Calculations on NiCuIn (P3m1) with LDA yield an electronic density of states near the Fermi level (within about 0.2 eV) of 0.449 states/eV per atom.